compound	symmetry	system	theory	result
Cr$_6$FeCoB$_4$ (chromium iron cobalt boride)	Amm2, no. 38	(001) biaxial strain, ε = +1.6%	r2SCAN meta-GGA	distance from boron to the furthest atom in its first coordination sphere 2.196 angstrom; strain along the (001) plane normal -1.006 %
PdPtB (palladium platinum boride)	P2/m, no. 10	(001) biaxial strain, ε = +0.75%	r2SCAN meta-GGA	distance from boron to the furthest atom in its first coordination sphere 2.187 angstrom; strain along the (001) plane normal -1.110 %
In$_4$GaB$_2$P$_7$	Imm2, no. 44	(010) biaxial strain, ε = +2%	r2SCAN meta-GGA	distance from boron to the furthest atom in its first coordination sphere 2.253 angstrom; strain along the (010) plane normal -1.033 %
Zr$_2$B$_3$ (zirconium boride)	Cmcm, no. 63	-	r2SCAN meta-GGA	distance from boron to the furthest atom in its first coordination sphere 1.849 angstrom
C$_6$H$_8$B$_2$O$_4$	P-1, no. 2	(010) biaxial strain, ε = +1.2%	HSE06+D3	distance from boron to the furthest atom in its first coordination sphere 1.560 angstrom; strain along the (010) plane normal -1.436 %
Al$_3$BNP$_3$	Cm, no. 8	(010) biaxial strain, ε = -1%	r2SCAN meta-GGA	distance from boron to the furthest atom in its first coordination sphere 1.607 angstrom; strain along the (010) plane normal 0.588 %
dimanganese boride	Fddd, no. 70	-	r2SCAN meta-GGA	distance from boron to the furthest atom in its first coordination sphere 2.144 angstrom